{"formula": "HfCoF₆", "sg": "No. 225", "case": "Cu on the Co site, 1 in 4", "xc": "r²SCAN", "remark": "doubtful: the run may have ended in a false, metastable or unconverged electronic or spin state", "average DOS within approximately ±0.4 eV of the Fermi level [states/eV per atom]": 0.361, "spin polarization near the Fermi level [%]": -100}
{"formula": "VMg₂I₆", "sg": "No. 162", "case": "two-dimensional crystal, 1 layer", "xc": "r²SCAN", "magnetization M [μ_B/atom]": 0.33}
{"formula": "Sr₇Ba₂", "sg": "No. 164", "xc": "MACE-MPA-0 (machine-learned potential)", "C44 [GPa]": 4.19, "ν_H": 0.332, "longitudinal sound speed in the polycrystalline material [km s⁻¹]": 2.401, "S-wave velocity of the polycrystalline material [km s⁻¹]": 1.205, "elastic Debye temperature θ_D [K]": 105.1}
{"formula": "Ca2RhPt3", "sg": "R-3m", "xc": "r2SCAN+D3(BJ)", "average DOS within approximately ±0.4 eV of the Fermi level [states/eV per atom]": 0.477}
{"formula": "Al₄Ni₇CuTi₄", "sg": "No. 215", "xc": "EAM (force field)", "polycrystalline shear modulus in the Voigt-Reuss-Hill approximation [GPa]": 21.16, "E_Hill [GPa]": 59.42, "frequency of the highest optical mode at Γ in the computed cell [1/cm]": 312.0, "mixing energy relative to TiCu₂Al and TiNi₂Al in the Fm3̄m structure [meV per atom]": 0.070, "ν_H": 0.404}
{"formula": "C16 CuAl₂", "case": "vanadium on the Cu site, 6.25% V", "xc": "r²SCAN", "a [Å]": 6.042, "lattice constant c [Å]": 4.772, "mean distance between the dopant and its 10 nearest neighbours [Å]": 2.556, "relative change in volume per atom [%]": 0.820}
{"formula": "Pt3Ag4", "sg": "R3", "case": "neutral Pt-on-Ag antisite (site 1 of 2), 28-atom cell, Ag-rich", "xc": "PET-OMat-S (machine-learned potential)", "defect formation energy [eV]": -0.07}
{"formula": "Nb₅Ta₂Ti", "sg": "No. 139", "case": "neutral antisite Nb on the Ti sublattice, 32-atom cell", "xc": "r²SCAN", "average outward relaxation of the first-neighbor shell around the defect [Å]": -0.014, "maximum displacement of a host atom from its unrelaxed position [Å]": 0.046}
{"formula": "Al₃Pt₂La", "sg": "No. 191", "case": "neutral Pt vacancy, 36-atom cell", "xc": "r²SCAN", "average DOS within approximately ±0.4 eV of the Fermi level [states/eV per atom]": 0.484}
{"formula": "CuAg₂Au₅", "sg": "No. 12", "case": "neutral antisite Ag on the Au sublattice (next to 8 Au and 4 Cu), 32-atom cell, from the pure elements", "xc": "BEEF-vdW", "remark": "doubtful: it includes the strain energy of another functional's geometry", "defect formation energy [eV]": -0.05}
{"formula": "CoRh₂Ru (110) surface", "sg": "No. 123", "case": "5.6 Å film", "xc": "r²SCAN", "remark": "doubtful", "surface energy per unit area [J/m²]": 2.69}
{"formula": "GaIn₃Se₄", "sg": "No. 6", "case": "two-dimensional crystal, 2 layers", "xc": "DFT-LDA", "electron effective mass [m_e]": 0.15}
{"formula": "Zn₃BeTe₄", "sg": "No. 215", "xc": "PET-MAD-S 1.6 (machine-learned potential)", "volume [Å³ per atom]": 27.0}
{"formula": "Sn₂ZnBeAs₄", "sg": "No. 121", "xc": "PET-MAD-S 1.6 (machine-learned potential)", "lowest optical phonon frequency at Γ (imaginary shown as negative) [1/cm]": 75.23}
{"formula": "LaYNi2Ge4", "sg": "Amm2", "case": "(110) surface, 5.9 Å film", "xc": "GGA-PBEsol", "surface energy per unit area [J/m²]": 1.31}
{"formula": "Si₆Ge₅C", "sg": "No. 157", "xc": "PET-MAD-S 1.6 (machine-learned potential)", "S-wave velocity of the polycrystalline material [km s⁻¹]": 3.965, "elastic Debye temperature θ_D [K]": 489.9}
{"formula": "CoFe₇ (110) surface", "sg": "No. 69", "case": "4.0 Å film", "xc": "PET-OMat-S (machine-learned potential)", "surface energy per unit area [J/m²]": 2.41}
{"formula": "antiperovskite SnCa₃O", "sg": "No. 221", "case": "Bi on the Sn site, 1 in 8", "xc": "DFT-LDA", "remark": "doubtful: it includes the strain energy of another functional's geometry", "substitutional energy [eV]": -0.10}
{"formula": "Ni₂RhTe₆ (112̄0) surface", "sg": "No. 162", "case": "13.4 Å film", "xc": "r²SCAN", "mean nearest-neighbour distance [Å]": 2.532, "extent of the slab's atomic coordinates along the surface normal [Å]": 12.15, "minimum atomic pair distance r_min [Å]": 2.488}
{"formula": "VHf₆CN₆", "sg": "No. 139", "case": "F on the N site (site 1 of 3), 8.33% F", "xc": "r²SCAN", "average DOS within approximately ±0.4 eV of the Fermi level [states/eV per atom]": 0.359}
{"formula": "InAlW₂O₈", "sg": "No. 15", "xc": "CHGNet 0.3.0 (machine-learned potential)", "volume [Å³ per atom]": 11.7}
{"formula": "VMgO₃", "sg": "No. 63", "xc": "GGA-PBEsol", "bulk elastic modulus [GPa]": 118}
{"formula": "In₂HgCu₂S₅", "sg": "No. 1", "case": "Al on the In site (site 1 of 2), 1 in 8", "xc": "r²SCAN", "a [Å]": 3.943, "length of lattice vector b [Å]": 5.564, "lattice constant c [Å]": 10.49, "mean distance between the dopant and its 4 nearest neighbours [Å]": 2.292, "relative change in volume per atom [%]": -1.549}
{"formula": "U2N3", "sg": "P-3m1", "case": "(10-11) surface, 8.3 Å film", "xc": "GGA-PBEsol", "magnetization M [μ_B/atom]": 0.58}